Computed values

| formula | symmetry | case | functional | result |
|---|---|---|---|---|
| InGaAl₂P₄ (indium gallium aluminum phosphide) | Amm2, No. 38 | Ti replacing In, 1 in 4 | r²SCAN | total magnetization of the cell 1 μ_B; largest atomic spin magnetic moment 0.791 μ_B |
| IrInO4 | P21/c | neutral Li interstitial, 24-atom cell | r²SCAN | max. displacement of host atoms 0.278 Å |